amorphous In-Ga oxide (In:Ga = 1:2), O atom (neighbours Ga at 1.86 Å (which has 5 O), Ga at 1.93 Å (5 O), In at 2.44 Å (6 O); 2.87 Å from the defect) at an O vacancy (charge +2; the missing O was bonded to 1 In and 2 Ga; nearest metals Ga at 2.1 Å, Ga at 2.4 Å, Ga at 2.8 Å, In at 3.2 Å and Ga at 3.4 Å), 1 eV broadening, energy scale calibrated to ZnO's measured peak
functional: LAK with a full core hole on r2SCAN geometries
remark: not checked against measurements; a learned potential made the glass; includes a lasting rearrangement of the glass
O K-edge σ_abs at peak 1 of 4: 0.81 Mb
absolute height of the 2nd of 4 peaks in the oxygen K-edge absorption spectrum: 0.84 Mb
O K-edge XANES peak cross-section (peak 3 of 4): 0.66 Mb
O K-edge XAS peak cross-section (peak 4 of 4): 0.44 Mb

InP, migration of the Pd interstitial, path: the lowest for long-range travel, charge 0
functional: HSE06
remark: the same calculation in r2SCAN missed its lab check
lowest principal value of the elastic dipole difference, saddle point minus orientation-averaged ground state (positive = expansive): -1.4 eV
intermediate principal value of the saddle-point elastic dipole tensor relative to the orientation-averaged ground state (positive = expansive): 0.4 eV
max. principal value of the migration dipole tensor, transition state minus orientational average of the ground state (> 0 for expansion): 2.4 eV

hydroxylated (0001) slab of hexagonal La2O3 (OH coverage: 10.0 nm⁻²), surface O atom (bonded to 5 La; 3.3 Å below the adsorbate-free surface's top heavy atom) beside the adsorbed product of the step O-Zr(NEtMe)3* + H2O → O-Zr(NEtMe)2(OH)* + HNEtMe (earlier: Zr(NEtMe)4 binds at O-H and loses NEtMe as HNEtMe), surface coverage 0.83 nm⁻²
functional: r2SCAN on r2SCAN+rVV10 geometries
remark: one of several forms of this termination; the surface is metastable, as it has a lower form; the product may have lower forms
O Bader charge (ground state): -1.40 e

wurtzite AlN co-doped with Sr (4.17% of cation sites) and Ge (4.17% of cation sites), zero stress, single Al44Sr2Ge2N48 SQS, lowest-energy unconstrained switching path found, 48 f.u. reversed
functional: r2SCAN+rVV10
remark: not checked against measurements
ferroelectric switching energy barrier: 87.4 meV per formula unit

bare Cu(100), surface Cu atom (bonded to 8 Cu, and to N of the adsorbate; 0.1 Å above the adsorbate-free surface's top heavy atom; one of 4 alike) beside intact adsorbed NO, coverage 0.99 per nm²
functional: r2SCAN+rVV10
smallest bond length d(Cu–Cu): 2.50 Å
longest Cu–Cu bond length: 2.59 Å
Cu–N(ads) bond length: 2.06 Å

H at an interstitial site in amorphous In-Hf oxide (In:Hf = 5:1 at. ratio)
functional: HSE06
remark: a learned potential made the glass; not checked against measurements; the RPA puts such levels lower in energy
RMS deviation of the transition level E(+1/-1) from its site average (only the hydride considered at q = -1): 0.18 eV

Si-Si bond cleavage in SiH(SiH3)2-SiH3 (a cluster model of silicon) by OH⁻ in aqueous solution, plus 2 explicit H2O, etchant conc. 1 M, proceeding associatively
functional: ωB97M-V/C-PCM//B3LYP-D4
remark: this method missed its lab check
ΔG‡ at 25 °C (maximum rise in G from the reactants or any prior minimum): 38.1 kJ mol⁻¹
log10 of the per-bond transition state theory rate in s⁻¹ at 25 °C in 1 M etchant: 6.1

Si(100)(2×1) with 0.5 ML OH and 0.5 ML H paired on each dimer, with OH confined to one side of the row, C atom (in a molecule with no bond to the surface; bonded to 2 H and 2 C) of intact adsorbed EtCOOH, surface coverage 0.85 nm⁻²
functional: r2SCAN ΔSCF on r2SCAN+rVV10 geometries
remark: the surface is metastable, as it has a lower form; at best metastable, as a reacted form is lower
C 1s core-level binding energy (CLBE, from the surface's pre-adsorption vacuum level, aligned to one measured peak): 290.21 eV

wurtzite AlN in P63mc, Ga on Al's site next to Hf on Al's site, charge 0, spin 1/2, about C1 symmetry
functional: HSE06
spin population summed over all Al atoms: 0.34 electrons
spin population summed over all Ga atoms: 0.01 electrons
spin population summed over all Hf atoms: 0.32 electrons
spin population summed over all N atoms: 0.32 electrons

water-phase oxidation of Si-Si in the silicon model cluster SiHF2-SiH3 by peroxyacetic acid with HF, nonconcerted oxidation, 3 additional explicit H₂O, 1 M preformed etchant complex
functional: PBE0-D3(BJ)/SMD//B3LYP-D4
remark: this method missed its lab check; the change with temperature is unreliable
per-bond log10 TST rate (rate in s⁻¹) for 1 M preassociated etchant at T = 80 °C: 5.1

amorphous Ga-Zn oxide (Ga:Zn = 1:5), O atom (bonded to 4 Zn; 2.88 Å from the defect) at interstitial H (charge -1; as H on metal; nearest metals Zn at 1.6 Å, Zn at 1.7 Å, Ga at 3.3 Å, Zn at 3.4 Å and Zn at 3.5 Å)
functional: r2SCAN
remark: such values missed their lab check; a learned potential made the glass; usually not the lowest form at this charge; includes a lasting rearrangement of the glass
NQCC C_Q for ¹⁷O: 2.28 MHz
EFG asymmetry parameter η: 0.43

amorphous mixed oxide of indium, gallium and zinc in the atomic proportions 1:2:1, O atom (bonded to 2 Ga and 1 Zn; 2.69 Å from the defect) at an O vacancy holding one H (charge +1; as H on metal; the missing O was bonded to 1 In and 2 Ga; nearest metals Ga at 1.6 Å, Ga at 2.8 Å, In at 2.8 Å, In at 2.9 Å and Zn at 3.2 Å)
functional: LAK on r2SCAN geometries
remark: such values missed their lab check; a learned potential made the glass
NQCC C_Q for ¹⁷O: 4.99 MHz

product complex for the gas-phase protonolysis reaction TiH2I2 + H2 → TiH3I + HI, 2S+1 = 1
functional: ωB97M-V//ωB97X-D3(BJ)
remark: not checked against measurements
ΔH(298 K) relative to separated reactants: 142.3 kJ mol⁻¹

breaking of the Ti-O bond in a cluster model of TiO2, Ti(OH)3-OTi(OH)3, on reaction with H3PO4 in the aqueous phase, 4 additional explicit waters, etchant concentration 1 mol/L, via initial coordination of the entering group to the metal
functional: LC-ωPBE-D3(BJ)/SMD//B3LYP-D4
remark: this method missed its lab check; the change with temperature is unreliable; a lower path may exist; the metal has fewer neighbors than in many solids, so may react far more easily than its film; the metal may hold too few waters; ωB97M-V's barriers on metals are below measured ones; forms with a further bridge, which can be much lower, were left out
log10 of the per-bond transition state theory rate in s⁻¹ at 80 °C in 1 M etchant: 6.3
log10 of the per-bond transition state theory rate in s⁻¹ at 160 °C in 1 M etchant: 7.6

amorphous mixed oxide of indium, gallium and zinc in the atomic proportions 2:3:1, In atom (bonded to 5 O; 3.50 Å from the defect) at interstitial H (charge -1; as H on metal; nearest metals In at 2.0 Å, In at 2.0 Å, Ga at 2.6 Å, Zn at 3.2 Å and In at 3.3 Å)
functional: LAK on r2SCAN geometries
remark: such values missed their lab check, which had only other elements; a learned potential made the glass; usually not the lowest form at this charge
indium-115 quadrupolar coupling C_Q: -287 MHz

the aqueous cleavage of the Si-N bond of Si(OH)3-NHSiH3 (a cluster model of silicon nitride) by H3PO4, 4 further explicit waters, etchant at 1 mol/L, associative path
functional: ωB97M-V/SMD//B3LYP-D4
remark: this method missed its lab check; the change with temperature is unreliable; ωB97M-V's Si-N barriers are far below those from measured etch rates
ΔG‡ at 80 °C (maximum rise in G from the reactants or any prior minimum): 49.8 kJ mol⁻¹
log10 of the per-bond transition state theory rate in s⁻¹ at 80 °C in 1 M etchant: 5.5
ΔG‡ at 160 °C (maximum rise in G from the reactants or any prior minimum): 66.3 kJ mol⁻¹
log10 of the per-bond transition state theory rate in s⁻¹ at 160 °C in 1 M etchant: 5.0

diamond(100)-(2×1), with one H on each dimer atom, after replacing 1.0 H per nm² by F, reaction H(surface) + HF(g) → F(surface) + H2(g), in-plane supercell area: 1.01 nm2
functional: r2SCAN+rVV10
remark: this method missed its lab check on metals
average ΔE of reaction over the coverage range from zero to the present coverage: 0.64 eV

C2SiTi3 in No. 194, vacancy-assisted Cd migration, Si-site substitutional–vacancy pair, vacancy also on the Si site
functional: r2SCAN
remark: not checked against measurements; activation energies built on it missed their lab check
in-plane migration barrier, (001) plane: 0.80 eV
peak energy of the highest impurity–vacancy exchange step, measured from the most strongly bound impurity–vacancy pair: 0.80 eV

H2 adsorbed on the Rh(211) surface with 2.2 preadsorbed acetylacetonate ligands per nm², 1.78 nm² cell, acac: acetylacetonate
functional: rev-vdW-DF2
remark: it may split as it lands
shortest H-Rh distance (adsorbate H, surface Rh): 1.69 Å
d_H–H of the adsorbed species: 0.91 Å

breaking of the W-O bond in a cluster model of WO3, WO2(OH)-OWO2OH, on reaction with OH⁻ in the aqueous phase, 3 more waters included explicitly, 1 mol dm⁻³ etchant, proceeds by hydrolysis
functional: ωB97M-V/SMD//B3LYP-D4
remark: this method missed its lab check; the vibrations don't confirm a saddle; the metal has fewer neighbors than in many solids, so may react far more easily than its film; the metal may hold too few waters; ωB97M-V's barriers on metals are below measured ones; forms with a further bridge, which can be much lower, were left out
ΔG‡ at 25 °C (maximum rise in G from the reactants or any prior minimum): 35.6 kJ mol⁻¹
log10 of the per-bond transition state theory rate in s⁻¹ at 25 °C in 1 M etchant: 6.6

the reaction H2O* → OH* + H* on Al-terminated D023-ZrAl3(110)
functional: rev-vdW-DF2
oxygen-hydrogen distance in the activated complex (bond being broken): 1.31 Å
ν_imag of the transition state (magnitude, slab frozen): 1226 cm-1
total net Bader charge of the adsorbed species in the TS geometry: -0.88 e
change in forward activation energy on including zero-point energy: -0.18 eV

elementary step SiH2Cl2* → SiH2Cl* + Cl* on the Si-terminated (10-12) surface of NbSi2 at a preadsorbed Si coverage of 13.7 nm⁻², periodic surface cell of 1.53 square nanometres
functional: harmonic transition-state theory on RPBE//rev-vdW-DF2
remark: the layer has a lower arrangement that the search missed
log10 of the reactive sticking coefficient at 300 °C: -13.3

CdMg3Te4 in No. 215, Ge substituting for Cd (Ge(Cd)), ordered alloy, chemical potentials referenced to the elemental phases
functional: r2SCAN+rVV10 with HSE06 band edges
remark: not checked against measurements
E_form (EF at midgap): 1.83 eV
most stable charge state with the Fermi level at midgap: 0.00 e

the reaction Ni(CH2CHCH2)(Cp)* → Ni(Cp)* + CH2CHCH2* on Ni/Si-terminated NiSi(111) precovered with 1.9 (Cp) per nm², 1.54 nm² cell
functional: harmonic transition-state theory on r2SCAN+rVV10//rev-vdW-DF2
remark: the same calculation in rev-vdW-DF2 missed its lab check on clean surfaces' barriers; DFT didn't follow the whole path; may be too fast, as any rise to the separated fragments isn't counted
log10 of the forward rate constant in s⁻¹ at 200 °C: 9.3
log10 of the forward rate constant in s⁻¹ at 300 °C: 10.0
log10 of the forward rate constant in s⁻¹ at 400 °C: 10.5
base-10 logarithm of the reaction probability per incident gas molecule at 300 °C, if not blocked by the layer: 0.0

wurtzite AlN with Ca on 4.17% of the cation sites and Ge on 4.17% of the cation sites, stress-free, one quasi-random Al44Ca2Ge2N48 cell, uniform polarization reversal through the layered hexagonal structure
functional: r2SCAN+rVV10
volume per cation site (TS): 20.09 Å3
c/a ratio at the saddle point: 1.293
calculated band gap Eg (at the transition state): 3.04 eV

acac loss from adsorbed Ru(acac)2(CO)2, giving Ru(acac)(CO)2* and acac*, over Ru(10-15) at a precoverage of 8.9 H atoms per nm², 1.69 nm² cell, acac: acetylacetonate
functional: harmonic transition-state theory on RPBE//rev-vdW-DF2
remark: the barrier may be too high, as the path starts above the reactants' lowest state; any barrier to entering the layer is left out; DFT didn't follow the whole path; may be too fast, as any rise to the separated fragments isn't counted
base-10 logarithm of the reaction probability per incident gas molecule at 300 °C, if not blocked by the layer: -27.0

amorphous phase of InGaZnO4, reaction In-O + H2 → In-H + H-O of one molecule with one In-O bond, one 2.2 Å bond, chosen for its low-lying saddle point, between the attacked In (bonded to 5 O) and the leaving O (bonded to 2 Zn and 2 In, at 103°, 104° and 105° to the bond)
functional: r2SCAN+rVV10
remark: a learned potential made the glass; other bonds change too; includes a lasting rearrangement of the glass
ΔZPE of the pre-reaction complex (vs. free molecule + bare glass): 0.18 eV

the gas-phase dissociative electron attachment e⁻ + NbCl4(OtBu) → NbCl3(OtBu) + Cl⁻
functional: PBE0-D3(BJ)//ωB97X-D3(BJ)
remark: not checked against measurements
reaction threshold energy from thermochemistry at 0 K: -0.31 eV

amorphous In-Ga-Zn oxide (In:Ga:Zn = 4:2:3), O atom (bonded to 2 In, 1 Ga and 1 Zn; 3.19 Å from the defect) at an O vacancy (charge 0; the missing O was bonded to 1 In, 1 Ga and 1 Zn; nearest metals Ga at 1.7 Å, Zn at 1.9 Å, In at 2.4 Å, Zn at 3.0 Å and Zn at 3.5 Å)
functional: HSE06 on r2SCAN geometries
remark: such values missed their lab check; a learned potential made the glass
NQCC C_Q for ¹⁷O: 3.31 MHz

ligand-exchange intermediate for CuI(g) + TiCl4(g) → CuCl(g) + TiCl3I(g), spin singlet, original and newly formed bonds coexisting
functional: PW6B95-D3(BJ)//ωB97X-D3(BJ)
remark: not checked against measurements
ΔH(298 K) relative to separated reactants: -55.0 kJ mol⁻¹

reaction 2 Ni(iPr-amd)2(g) + SiHCl3(g) + 7 H2(g) → Ni2Si(s) + 4 CH3CH(CH3)NCHCH3(g) + 6 C2H4(g) + 3 HCl(g) + 4 NH3(g), iPr-amd: N,N'-diisopropylacetamidinate
functional: rev-vdW-DF2
remark: this method missed its lab check, putting depositions too far uphill
electronic energy change of the reaction, ΔE: 2.83 eV
reaction free energy ΔG(T = 200 °C, pi = 1 bar for each gas): -3.49 eV
reaction free energy ΔG(T = 300 °C, pi = 1 bar for each gas): -4.86 eV
reaction free energy ΔG(T = 400 °C, pi = 1 bar for each gas): -6.18 eV

amorphous In-Zn oxide (In:Zn = 1:2), Zn atom (bonded to 4 O; 2.73 Å from the defect) at an O vacancy (charge 0; the missing O was bonded to 1 In and 3 Zn; nearest metals Zn at 1.7 Å, Zn at 1.8 Å, In at 2.2 Å, Zn at 2.7 Å and In at 3.0 Å)
functional: r2SCAN
remark: such values missed their lab check; a learned potential made the glass; it may ionize in a larger cell; includes a lasting rearrangement of the glass
⁶⁷Zn NQCC (C_Q): 20.5 MHz
EFG asymmetry parameter η: 0.18